Calculated properties

Task: estimate the rev-vdW-DF2 result for a (11-20)-oriented surface of BaSrPt in P3m1, no. 156 (11.0 Å film).
Answer: computed band gap 0.00 eV

Q: What does DFT (PBEsol) give for a Cl-on-S substitution (Cl(S)) (2-fold site) in KAsS3 in P1, no. 1 (1 in 18)?
A: The net spin moment of the cell is 1 μB and the largest spin moment on one atom is 0.309 μB.

Task: estimate the HSE06 hybrid DFT result for neutral interstitial Rb (Rb(i)) in RbGaSbH in P3m1, no. 156 (36-atom cell, from the pure elements) (remark: doubtful: it includes the strain energy of another functional's geometry).
Answer: formation energy 2.59 eV

Q: What does BLYP give for a (10-10)-oriented surface of La3RuIn in P63/mmc, no. 194 (19.5 Å film)?
A: The density of states within about 0.2 eV of the Fermi level is 0.807 states/eV per atom.